Computed values

## low-cristobalite SiO2(101) with 4.9 single silanol groups per square nanometre, reaction O-AlEt2* + O3 → O-AlEt(OOOEt)* (oxidant's insertion; following O-H* + AlEt3 → O-AlEt2* + C2H6; the grafted Al is bonded to one O and one OH of the surface), 1.63 nm² slab cell
r2SCAN+rVV10 results
ZPE(product) − ZPE(separated reactants): 0.14 eV

## (2×1)-reconstructed Si(100) surface with each dimer atom capped by a single F, etch step (*O)(*Si)(*SiF)SiF + F2(g) → (*O)(*Si)SiF2 + *SiF2 (F2 breaking the Si-Si dimer bond; O inserted in one of its back bonds), periodic slab with a lateral area of 1.18 nm²
r2SCAN+rVV10 results
ZPE correction to ΔE_rxn (product relative to separated reactants): 0.09 eV

## amorphous Si3N4 surface bearing 4.3 fluorine atoms and 4.3 NH groups per square nanometer, etch step ClF3(g) → ClF2 (on a further N) + F (on the site's own Si), with none of the surface's bonds parted (the first reaction of ClF3 near the Si-N back bond of (*N)SiF3; once the site has reacted with 2 HF), site Si initially bonded to F (1.57 Å), F (1.58 Å), F (1.58 Å) and N (1.67 Å), 1.16 nm² cell
r2SCAN+rVV10 results
remark: its edge-sharing tetrahedra may be unusually reactive; one patch of a glass that a learned potential made; one site of one small amorphous model; the product is barely a minimum; the surface is metastable, as it has a lower form
ZPE correction to ΔE_rxn (product relative to separated reactants): 0.02 eV